Simulation summary

We ran one-shot HSE06 on r²SCAN+rVV10 orbitals and geometries on a freestanding HfO₂ membrane with (011) faces and 8 cation layers, derived from the polar oIII polymorph (Pca2_1) (polar axis [001], HF-covered surfaces (3 HF/37 Å² each)) (remark: not checked against measurements; includes the effect of the field from its faces' net charge; rough, as the bare film leaves this phase) and found that its adsorption energy per HF relative to the bare film (negative if favorable) is -1.556 eV.
When the reaction Zn(CH3)2(g) → ZnCH3* + CH3* (dissociative adsorption; ZnCH3 goes to the As atom and CH3 to the Ga atom) at two bonded surface atoms (bare Ga and bare As) on GaAs(110) surface without adsorbates (surface supercell of 1.35 nm²) is calculated with RPBE//r²SCAN+rVV10 (remark: r2SCAN+rVV10 missed its lab check on barriers; a barrierless path may exist; a lower path may exist), the activation barrier from the adsorbed state is 0.06 eV, the TS energy vs. separated reactants is 0.44 eV, the ΔE‡_rev is 0.78 eV and the overall energy barrier (largest rise from any state to a later one) is 0.44 eV.
When the gas-phase reaction GaMe2(NiPr2) → GaMe2(NHiPr) + propene is calculated with PBE0-D3(BJ) (remark: not checked against measurements), the reaction enthalpy ΔH_r at T = 298 K is 69.1 kJ/mol and the ΔS of reaction at T = 298 K and p = 1 bar is 195 J/(mol K).
We ran RPBE//rev-vdW-DF2 on the reaction NH3* + O* → NH2* + OH* on Si-terminated IrSi(011) (axes b < a < c) (remark: a lower minimum lies just before the saddle; the saddle is mainly another motion than the bond's breaking; the top lies below the separated reactants or products) and found that its transition-state energy relative to the separately adsorbed reactants is -0.32 eV.
When the etch step (*Si)3SiF + FNO(g) → (*Si)2SiF2 + *Si(NO) (FNO breaking the Si-Si back bond) on Si(111), with one F on each top Si atom (1.15 nm² cell) is calculated with rev-vdW-DF2//r²SCAN+rVV10 (remark: r2SCAN+rVV10 missed its lab check on barriers; a lower path may exist; a structure isn't fully relaxed; the path was followed in a higher electronic state), the E_TS relative to the separated reactants is -0.27 eV.
We ran ωB97M-V//ωB97X-D3(BJ) on the gas-phase dissociative electron attachment e⁻ + SiH2F(NsBu2) → SiH2(NsBu2) + F⁻ (remark: not checked against measurements) and found that its thermochemical reaction threshold ΔE(0 K) is 3.37 eV.
When the reaction [Ga(C₂H₈N₂)(H₂O)₄]³⁺ ⇌ [Ga(C₂H₈N₂)(OH)(H₂O)₃]²⁺ + H⁺ in aqueous solution (ligand, in any protonation state: ethylenediamine) is calculated with ωB97M-V/SMD//B3LYP-D4 with 12 explicit outer waters plus a DLPNO-CCSD(T) correction found without them (remark: the same calculation in ωB97M-V/SMD missed its lab check; the method's mean absolute error on like measurements is 1.9 log units), the acidity constant pK_a at 25 °C is 4.2.
We ran r²SCAN-D4//ωB97X-D3(BJ) on electron-impact ion-pair formation from gas-phase GeCl₃Br giving GeCl₃⁺ and Br⁻ (remark: not checked against measurements) and found that its thermochemical reaction threshold ΔE(0 K) is 8.39 eV.
We ran transition-state theory on rev-vdW-DF2//r²SCAN+rVV10 on the etch step (*O)2SiF(OH) + HCl(g) → (*O)2SiClF + H2O(g) (HCl replacing OH) on α-quartz SiO₂(0001) slab at a geminal hydroxyl coverage of 9.7 OH/nm² (in-plane cell area of 1.44 nm²) (remark: r2SCAN+rVV10 missed its lab check on barriers) and found that its log10 of the forward rate per vacant site (s⁻¹) from the gas at a reactant partial pressure of 1 Torr and 25 °C is -14.1, its log10 of the forward rate per vacant site (s⁻¹) from the gas at a reactant partial pressure of 1 Torr and 250 °C is -7.3, its log10 of the forward rate per vacant site (s⁻¹) from the gas at a reactant partial pressure of 1 Torr and 600 °C is -3.6, its log10 k (k in s⁻¹, reaction from the adsorbed state, 25 °C) is -8.6, its log10 k (k in s⁻¹, reaction from the adsorbed state, 250 °C) is 0.0 and its log10 k (k in s⁻¹, reaction from the adsorbed state, 600 °C) is 4.6.
When the reaction HfCpCl3 → Hf(C5H5)Cl2* + Cl* (HfCpCl3 = trichloro(cyclopentadienyl)hafnium) on a-Ta₂O₅ (4.7 OH/nm²) (supercell area of 1.27 nm²) is calculated with ωB97M-V//r²SCAN+rVV10 (remark: r2SCAN+rVV10 missed its lab check on barriers; one patch of a glass that a learned potential made; the saddle may be that of another motion; the slab has a lower form), the apparent activation energy relative to the separated reactants is -1.16 eV.
We ran DD-r²SCAN on nitrogen replacing oxygen (NO) in β-gallium oxide (at the O site with 3 Ga neighbors (average distance 1.87 Å), spin moment 0 μB in the +1 charge state and 1 μB in the 0 charge state) (remark: a lower electronic state was found; such values missed their lab check) and found that its E_rel (q = +1, from the q = 0 geometry) is 2.38 eV, its S_HR in charge state +1, from the geometry of charge state 0 is 30, its effective harmonic phonon energy of the q = +1 potential energy curve in the +1/0 configuration coordinate diagram is 80 meV and its effective harmonic phonon energy of the q = 0 potential energy curve in the +1/0 configuration coordinate diagram is 35 meV.
We ran transition-state theory on r²SCAN+rVV10 on the reaction Mo(C6H6)2 → Mo(C6H6)* + C6H6 on a-Si₃N₄ with 4.3 NH₂/nm² and 4.3 NH/nm² (A = 1.16 nm², P = 10 Pa) (remark: this method missed its lab check on sticking probabilities; a lower path may exist; a structure isn't fully relaxed; its edge-sharing tetrahedra may be unusually reactive; one patch of a glass that a learned potential made; the saddle may be that of another motion; the slab has a lower form) and found that its log10 of the reaction probability at 250 °C is -17.4.
When the nearest metal to an H on metal at an O vacancy holding two H (charge 0) in amorphous InGaZnO₄ with a low mass density of 5.24 g cm⁻³ is calculated with HSE06 on r²SCAN geometries (remark: such values missed their lab check; a learned potential made the glass; most sites include a lasting rearrangement of the glass), the magnitude of the ⁶⁷Zn quadrupole coupling constant C_Q, averaged over 5 sites where the metal is Zn is 27.3 MHz, the ⁶⁷Zn NMR quadrupolar coupling magnitude abs(C_Q), lowest of 5 Zn sites is 16.5 MHz, the maximum magnitude of the ⁶⁷Zn quadrupolar coupling constant C_Q over 5 sites where that atom is Zn is 35.0 MHz and the 1σ scatter of absolute ⁶⁷Zn C_Q values over 5 sites occupied by Zn is 7.4 MHz.
We ran rev-vdW-DF2 on the sublimation 1/2 Ga2(mmp)2Cl4(s) → GaC5Cl2H11O2(g) (molecular crystal, space group P21/c, 2 formula units per primitive cell) (remark: this method missed its lab check on differences between like compounds) and found that its Δ_subE_ZPE is -4.8 kJ/mol.
We ran r²SCAN+rVV10 on an M-phase (P21/c) ZrO₂ (100) film with 6 layers of metal ions and vacuum on both sides (after adsorption of 2 H₂O per 28 Å² on each of the two surfaces) (remark: the same calculation in HSE06 missed its lab check; sensitive to the arrangement of H; the k-mesh can miss a band edge) and found that its ionization energy from the bulk VBM averaged over both surfaces is 6.79 eV.
We ran DD-RSH-CAM on Ti on Li's site in ferroelectric LiTaO3 (space group R3c) (remark: less sure for a partly filled d or f shell; this method missed its lab check) and found that its trap level E_t − E_v (3+/2+) is 4.23 eV, its trap depth E_c − E_t (3+/2+) is 2.39 eV, its trap level E_t − E_v (2+/+) is 5.65 eV and its trap depth E_c − E_t (2+/+) is 0.97 eV.
When germanium replacing strontium (GeSr) in cubic strontium titanate (space group Pm3̄m) is calculated with r²SCAN, the Bader charge of the Ge atom in charge state +2 is 2.39 e and the Bader charge of the Ge atom in charge state 0 is 1.34 e.
We ran r²SCAN on Hf₀.₅Zr₀.₅O₂ (polar orthorhombic, Pca2_1) co-doped with Al on 6.25% and Ga on 6.25% of cation sites, with charge-compensating vacancies on 3.12% of the O sublattice (zero stress, single Hf₁₄Zr₁₄Al₂Ga₂O₆₂ SQS, homogeneous polarization switching via Pbcm, O ions crossing the cation planes) (remark: not checked against measurements; the polar phase is strongly distorted; includes an atom's hop to another site) and found that its ferroelectric switching barrier is 150.9 meV per formula unit, its E_reversed − E_initial (dopants fixed in place) is 18.4 meV per formula unit and its half of the polarisation reversal 2P_s along the c-axis is 78.8 μC/cm².
We ran r²SCAN+rVV10 on the P21/c monoclinic phase of HfO₂ with Sn dopants occupying 6.25% of cation sites (epitaxially strained to the (111) plane of the polar phase at 0% biaxial strain, in its own lowest-energy orientation, single Hf₃₀Sn₂O₆₄ SQS) (remark: not checked against measurements; the monoclinic phase is strongly distorted) and found that its orientationally averaged static dielectric constant, clamped cell is 24.4, its out-of-plane static dielectric constant at constant strain, long axis about 55° and twofold axis about 55° off the film normal, the normal lying in its acute angle is 19.9, its average high-frequency dielectric constant ε_∞ is 4.54, its minimum principal value of the static relative permittivity tensor at fixed strain is 14.8, its median principal value of the static relative permittivity tensor, constant strain is 22.0 and its highest principal static k value at fixed strain is 36.3.
When zinc blende GaN with Zn on 6.25% of the cation sites and Mo on 2.08% of the cation sites (stress-free, one quasi-random Ga44Zn3MoN48 cell) is calculated with HSE06 on r²SCAN+rVV10 geometries (remark: this method missed its lab check), the computed energy gap (counting any defect levels) is 2.20 eV.
When C₂H₂O₄(aq) ⇌ H⁺(aq) + C₂HO₄⁻(aq) (ligand, in any protonation state: oxalate) is calculated with ωB97M-V/SMD//B3LYP-D4 with 12 explicit outer waters (remark: the method's mean absolute error on like measurements is 1.1 log units), the acidity constant pK_a at 25 °C is 0.9 and the standard reaction Gibbs energy at 25 °C is 5.0 kJ/mol.
We ran r²SCAN+rVV10 on wurtzite ZnO ((0001) film at +1% biaxial strain, uniform polarization reversal through the layered hexagonal structure) and found that its half of the polarisation reversal 2P_s along the c-axis is 81.1 μC/cm², its mean distance moved by the anions relative to the cations is 1.182 Å and its effective charge per anion over the polarisation reversal path is -2.02 e.
We ran rev-vdW-DF2//r²SCAN+rVV10 on the reaction N-H* + N-GaMe2* → (N)2GaMe* + CH4 (later ligand exchange; following N-H* + GaMe3 → N-GaMe2* + CH4; the grafted Ga is bonded to one N and one NH2 of the surface) on GaN(10-10), with one NH2 on each top Ga and one H on each top N (0.99 nm² cell) (remark: not checked against measurements) and found that its ΔE_r at the best site identified, products at infinite separation is 0.43 eV.
When orthorhombic ruthenium diboride (structure optimized with r2SCAN, axes chosen so that b > c > a) is calculated with LAK, the average carrier speed at the Fermi level is 5.49 ×10⁵ m/s.
We ran rev-vdW-DF2 on gaseous In2(C7H8NO)2(Me)4 (C7H8NO has SMILES CC([O-])c1ccccn1) (from the crystal with space group P2/c, 2 formula units per primitive cell, hypothetical packing copied from the Ga analogue) and found that its total dipole moment μ_tot is 1.49 D, its mean In-N bond length is 2.493 Å, its mean In-O bond length is 2.234 Å and its mean In-C bond length is 2.175 Å.
When the gas-phase reaction LaCp2Me → LaCp2 + Me is calculated with a collision-limit estimate on CCSD(T)//PBE0-D3(BJ) (remark: not checked against measurements; a large T1 diagnostic), the log10(k∞,max/s⁻¹) at 200 °C is -13.0, the log10(k∞,max/s⁻¹) at 300 °C is -7.9 and the log10(k∞,max/s⁻¹) at 400 °C is -4.3.
We ran a collision-limit estimate on r²SCAN-D4//PBE0-D3(BJ) on the gas-phase reaction IrCp(CO)(PH3) → IrCp(CO) + PH3 (remark: not checked against measurements; a ground state's spin is unsure) and found that its log10(k∞,max/s⁻¹) at 200 °C is -7.6, its log10(k∞,max/s⁻¹) at 300 °C is -3.1 and its log10(k∞,max/s⁻¹) at 400 °C is 0.1.
When an N atom (in C4H12NSi; bonded to 2 C and Si, and to Al of the surface) of reacted SiMe2(NMe2)2 (split into C4H12NSi (on Al and N) and C2H6N (on Al)) on clean (101̄0) surface of AlN (surface coverage 1.08 nm⁻²) is calculated with r²SCAN+rVV10 (remark: other products may be lower), the d_min(N–C) is 1.48 Å, the longest N–C bond length is 1.49 Å, the N-Si bond distance is 1.90 Å, the nitrogen–aluminum bond distance to the surface is 2.00 Å and the height h above the top non-H atom of the adsorbate-free slab is 1.8 Å.
We ran rev-vdW-DF2 on adsorbed MoF on silicon-terminated MoSi₂(101̄1) (hexagonal polymorph) and found that its net atoms-in-molecules (AIM) charge of the adsorbate is -0.04 e, its ΔΦ upon adsorption (1 adsorbate per 1.07 nm²) is 0.19 eV and its largest harmonic frequency of the adsorbed species is 633 1/cm.
We ran ωB97M(2) with measured sublimation enthalpies on the reaction Ru(EtCp)2(g) + 4 HCHO(g) → Ru(s) + 7 C2H2(g) + 4 CO(g) + 6 H2(g) (remark: the same calculation in ωB97M-V missed its lab check) and found that its reaction enthalpy ΔH at T = 298 K is 16.43 eV.
We ran PBE0-D3(BJ) on gaseous Co(acnac)2 (acnac: 4-methylamino-3-penten-2-onato) (remark: a ground state's spin is unsure) and found that its energy of the doublet relative to the quartet is 48.2 kJ/mol.
When a Ga atom (bonded to 5 O at 1.87 to 2.06 Å) in amorphous oxide with a metal composition of In:Ga:Zn = 1:4:1 (pristine, quenched model 2) is calculated with r²SCAN with semicore states (remark: such values missed their lab check; a learned potential made the glass), the C_Q(⁷¹Ga) is 12.0 MHz.